DFT results

* potassium copper chloride (KCuCl₂) (R3̄m), under biaxial strain of +1% in the (0001) plane: r2SCAN lowest optical phonon at the zone centre (negative if imaginary) 87.52 cm⁻¹, mean electronic relative permittivity 2.229, long-wavelength refractive index (mean over directions) 1.493, birefringence (extraordinary less ordinary index) 0.124
* Rb2BeO2 (I4/mmm): PBEsol lowest optical phonon at the zone centre (negative if imaginary) 58.93 cm⁻¹, mean electronic relative permittivity 2.715, long-wavelength refractive index (mean over directions) 1.648, birefringence (extraordinary less ordinary index) 0.023